clean tungsten (110) surface, reaction Hf(OiPr)4 → C12H27HfO4* + H* (by C-H scission; Hf(OiPr)4 = tetraisopropoxohafnium) at a full inhibitor layer of (dimethylamino)trimethylsilane (bound by SiMe3(NMe2) → SiC5H14N* + ½ H2; 2.0 per nm²), cell footprint 1.48 nm²
functional: r2SCAN+rVV10
remark: an unconfirmed saddle; the inhibitors move aside, over an unknown barrier
Bader charge of the reacting W atom at the transition state: 0.25 e
Bader charge of the reacting C atom at the transition state: -0.23 e
Bader charge of the reacting H atom at the transition state: -0.14 e

amorphous SiO2 at 4.1 OH per nm² with surface O-WF5* formed via O-H* + WF6 → O-WF5* + HF, reaction WF5* + H2 → WHF4* + HF, cell footprint 1.45 nm²
functional: r2SCAN+rVV10
remark: one patch of a glass that a learned potential made; the reference surface relaxed to a lower form; the slab has a lower form
Bader charge of the reacting W atom at the transition state: 3.29 e
Bader charge of the reacting F atom at the transition state: -0.65 e

bare monoclinic WO3(001), etch step HF(g) → F (on 1 W) + H (on 1 O) (HF splitting its H-F bond, starting over W and O), 1.08 nm² cell
functional: r2SCAN+rVV10
Bader charge of the reacting W atom at the transition state: 3.17 e
Bader charge of the reacting O atom at the transition state: -1.20 e
Bader charge of the reacting F atom at the transition state: -0.71 e
Bader charge of the reacting H atom at the transition state: 0.67 e

bare TiN(100), reaction WF6 → WF5* + F* at a full inhibitor layer of aniline (bound by aniline → C6H6N* + ½ H2; 4.5 per nm²), less one molecule per cell,, 1.78 nm² cell
functional: r2SCAN+rVV10
Bader charge of the reacting W atom at the transition state: 2.48 e
Bader charge of the reacting F atom at the transition state: -0.73 e

bare WC(0001), ending in W, reaction H2 → H* + H*, cell footprint 0.88 nm²
functional: r2SCAN+rVV10
Bader charge of the reacting W atom at the transition state: 0.93 e